First-principles data

Crystal & Space group & Case & Theory & Remark & Lowest resonant phonon-scattering frequency, sharp or broad, from the scattering phase shifts [THz] \\
\hline
3C-SiC & F-43m & Hf on Si's site, neutral & HSE06 (partly with r²SCAN force constants) + T-matrix & not checked against measurements; from a small supercell, whose images affect the defect strongly & 3.6 \\
β-Si$_3$N$_4$ & P6$_3$/m & O$_{i}$, zero net charge & HSE06 (partly with r²SCAN force constants) + T-matrix & not checked against measurements; this method makes the pure crystal's conductivity far too high & 5.8 \\